DFT results

## SnSi5C2Ge4 (space group P3m1), neutral Ge vacancy (site 3 of 4), 36-atom cell
GFN1-xTB (tight binding) results
near-Fermi-level density of states (DOS, window half-width ≈ 0.4 eV): 0.254 states/eV per atom

## Sn2HfSiO8 (space group No. 71), neutral O vacancy (next to 1 Si and 2 Sn), 24-atom simulation cell
HSE06 results
calculated maximum gap around the Fermi energy: 2.357 eV
calculated E_LUMO − E_HOMO: 2.357 eV

## ZnLaSbO (space group No. 166), neutral Zn vacancy, 32-atom simulation cell
HSE06 results
calculated maximum gap around the Fermi energy: 0.666 eV
calculated E_LUMO − E_HOMO: 0.000 eV

## GaAu2La2 (space group No. 127), (100) face, 3.9 Å slab
PET-MAD-S 1.6 (machine-learned potential) results
surface energy γ: 1.03 J/m²

## ordered AlAs0.4Sb0.6 (space group No. 8)
PET-OMat-S (machine-learned potential) results
bulk modulus B0: 55 GPa

## ordered ScCoGe0.5Si0.5 (space group No. 99)
r²SCAN+rVV10 results
atomic volume: 15.3 Å^3/atom

## fcc iridium (space group No. 225)
r2SCAN results
lattice constant a: 3.844 Å
experimental value: a = 3.839 Å (293 K)

## Cu2SiO3 (space group Cmc21), (110) surface, 14.0 Å film
GAM results
E_vac − E_VBM: 5.87 eV

## Ru5Ti4Si (space group No. 123)
r2SCAN results
lattice constant a: 3.041 Å
lattice parameter c: 15.12 Å

## Rh3TiZr2 (space group No. 71)
PBEsol results
softest optical mode frequency at q = 0 (negative if unstable): 95.38 cm^-1

## SnTi2 (space group No. 194), Ca atom occupying a Sn lattice site, 1 out of 12
r²SCAN+SOC results
remark: doubtful: the average over energy may be far from the value at the Fermi level itself, and can even change the other way
near-Fermi-level density of states (DOS, window half-width ≈ 0.4 eV): 0.875 states/eV per atom

## TcRb2F6 (space group No. 164), neutral F vacancy, 27-atom supercell, referenced to the pure elements
PET-MAD-S 1.6 (machine-learned potential) results
E_f: 4.56 eV

## CuAgF6 (space group No. 148)
r2SCAN results
harmonic average of the effective mass of holes over crystal directions: 1.362 mₑ
G_Hill: 29.33 GPa
E_Hill: 67.35 GPa
elastic tensor component C11: 60.66 GPa
elastic tensor component C12: -5.74 GPa
elastic tensor component C13: 32.02 GPa

## AlInBSb3 (space group No. 8), (010) face, 4.2 Å slab
LDA results
remark: doubtful: it includes the strain energy of another functional's geometry
surface energy γ: 0.53 J/m²

## Ta4Ba5O15 (space group No. 164), H atom occupying an O lattice site (site 3 of 3), 1 out of 15
r2SCAN results
remark: doubtful
mean separation between the doped site and its nearest neighbour (NN): 2.030 Å

## GaAgCa2N (space group No. 11), (010) face, 7.2 Å slab
r²SCAN+SOC results
work function Φ: 2.76 eV

## Rb2HOCl (space group No. 11), (010) face, 8.8 Å slab
HSE06 results
surface energy γ: 0.19 J/m²

## Ga12Mn (space group No. 204), (001) face, 3.7 Å slab
r2SCAN results
near-Fermi-level density of states (DOS, window half-width ≈ 0.2 eV): 0.399 states/eV per atom
spin polarization near EF: -5.69 %
largest local spin magnetic moment μ_spin: 4.057 Bohr magnetons

## VMgI4, freestanding sheet
HSE06 results
electron affinity χ: 2.86 eV

## GaSc5N6 (space group No. 12), (010) face, 14.1 Å slab
r2SCAN results
electron affinity χ: 2.64 eV

## ordered Hf0.5Zr0.5N (space group No. 12)
PBEsol results
atomic volume: 11.6 Å^3/atom

## AlCd2AgSe4 (space group No. 121), neutral interstitial Kr, 32-atom simulation cell
HSEsol results
calculated maximum gap around the Fermi energy: 1.276 eV
calculated E_LUMO − E_HOMO: 1.276 eV

## SnAg5Sc6, (001)-oriented film, ~7 Å slab cut parallel to the {110} planes of the cubic parent structure
PBEsol results
lattice constant a: 4.807 Å
b lattice parameter: 6.837 Å
⟨dNN⟩: 2.878 Å
thickness excluding van der Waals radii: 4.891 Å

## InGaAl4As6 (space group Pm), neutral Ga-on-As antisite (site 5 of 6), 24-atom cell
r2SCAN results
remark: doubtful
total spin moment ms of the cell: 0.222 Bohr magnetons
largest local spin magnetic moment μ_spin: 0.035 Bohr magnetons